First-principles data

Compound; System; Method; Remark; Transition level above valence band of bixbyite In2O3 (+2/0) [eV]
tin in place of indium plus added hydrogen close to where amorphous Al2O3 meets the (001) surface of bixbyite-phase In2O3; 0.9 Å past interface 1 into the bixbyite In2O3; r2SCAN meta-GGA; "one site in one model; one charge is only metastable; the same calculation in HSE06 missed its lab check"; 2.60